r²SCAN predicts that the (010) surface of Zn2BeO3 (Cmc21) has a specific surface energy of 1.21 J/m2.